calcium-doped HfO2, antipolar orthorhombic phase (Pbca), 3.12% of cation sites doped, 1.56% of oxygen sites vacant as compensation, in-plane cell vectors of the polar phase's (001) plane scaled by -2% biaxial strain, own orientation of lowest energy, one special quasi-random Hf31CaO63 cell by DFT (r2SCAN) (remark: not checked against measurements) => ΔE vs. polar Pca21 film -45.3 meV per formula unit
hydroxylated α-Al2O3(0001), with 15.3 bridging OH per nm², Hf atom (in C9H24HfN3; bonded to 3 N, and to 3 O of the surface) of the adsorbed product of the step O-H* + Hf(NEtMe)4 → O-Hf(NEtMe)3* + HNEtMe, coverage 0.73 per nm² by HSE06 ΔSCF on r2SCAN+rVV10 geometries (remark: not checked against measurements; the product may have lower forms; less sure for a transition metal in a compound) => Hf 4f7/2 core-level shift with respect to Hf bound to 4 N in gas-phase TEMAH -0.98 eV
low-density amorphous InGaZnO4 (5.53 g/cm³), In atom (bonded to 6 O; 2.87 Å from the defect) at interstitial H (charge +1; as a hydroxyl; nearest metals Zn at 2.3 Å, Ga at 2.5 Å, In at 2.6 Å, Zn at 2.8 Å and In at 2.9 Å) by HSE06 on r2SCAN geometries (remark: such values missed their lab check, which had only other elements; a learned potential made the glass) => ¹¹⁵In quadrupolar coupling constant C_Q 235 MHz
Si(nPr)Cl3 adsorbed on bare Cu2O(111), coverage 0.81 per nm², reacted: split into SiC3H7Cl2 (on Cu and O) and Cl (on Cu), 1 Si-Cl bond opened by ωB97M-V//r2SCAN+rVV10 (remark: not checked against measurements; other products may be lower) => reactive adsorption energy relative to the gas-phase molecule (negative = exothermic) -2.83 eV
RuOF(a) → RuO(a) + F(a) on the Ru(0001) surface with a preadsorbed zinc density of 13.8 atoms/nm², 1.02 nm² of surface per periodic cell by optB88-vdW//rev-vdW-DF2 (remark: the same calculation in rev-vdW-DF2 missed its lab check on clean surfaces' barriers) => activation energy (E_a) relative to the adsorbed reactant state 0.15 eV, change in transition-state energy from the clean surface, with both energies relative to the gas -1.37 eV
gas-phase oxidative addition WCp2 + CH4 → WH(CH3)Cp2 by PBE0-D3(BJ)//ωB97X-D3(BJ) (remark: the same calculation in ωB97M-V missed its lab check on activation energies; strong spin-orbit coupling is left out) => enthalpy of activation at 298 K (triplet pathway, from separated reactants) 160.0 kJ/mol
dissociation step *CH3C → *CH3 + *C on the (211) facet of Ir by optB88-vdW//rev-vdW-DF2 (remark: not checked against measurements) => ΔE_rxn (species adsorbed separately) 0.35 eV
Si-substituted Pca2₁ Hf0.5Zr0.5O2, 9.38% of cation sites, σ = 0, single SQS configuration, Zr15Hf14Si3O64 by DFT-LDA (remark: not checked against measurements) => ε_∞ (mean) 5.21
the gas-phase dissociation TeI4⁻ → TeI3⁻ + I by ωB97M-V//ωB97X-D3(BJ) (remark: not checked against measurements) => reaction energy for dissociation at 0 K 0.76 eV
gaseous SiF3(OiPr), name: trifluoro(isopropoxy)silane by PBE0-D3(BJ)//ωB97X-D3(BJ) (remark: not checked against measurements; the ion is at best metastable; a dipole-bound anion wouldn't show in this basis) => EA_ad -0.60 eV
otherwise H-covered Si(001)-2×1, with its top layer of Ge, gain peak (mostly the symmetric stretch of H bonded to B and Ge) in the infrared difference spectrum (after less before, reacting groups only, field normal to the surface, 20 cm-1 line width) of the step B2H6(g) → BH3* + BH3(g) (at the two atoms of one dimer (bare Ge and bare Ge)), cell covering 2.4 square nanometres by r2SCAN+rVV10 (remark: the product may have lower forms) => ν̃_harm 1578 cm⁻¹
β-Si3N4(0001) with 6.0 OH and 6.0 NH per nm², reaction O-[C3H9Si]* + MoO2Cl2 → O-MoOCl2(O[C3H9Si])* at a full inhibitor layer of (dimethylamino)trimethylsilane (bound by SiMe3(NMe2) + H* → SiC3H9* + C2H7N; 2.0 per nm²), 1.50 nm² cell by r2SCAN+rVV10 (remark: the slab has a lower form) => reacting Si-O distance at the transition state (shorter of two) 1.77 Å, longer active Si-O distance in the transition state 2.48 Å, TS bond length of the reacting Mo–O pair 3.70 Å